| crystal | symmetry | case | method | remark | ionisation energy [eV] |
|---|---|---|---|---|---|
| LuBiO₄(010) surface | P2/c | 10.8 Å slab | HSE | doubtful: the cells may differ in a second way, such as a distortion that only some of them made, so their differences needn't come from the stated change | 8.30 |